{"formula": "LaNbB4", "sg": "No. 191", "xc": "r2SCAN", "ε2 at 3 eV excluding the intraband (Drude) term": 14, "ε2 at 5 eV excluding the intraband (Drude) term": 10}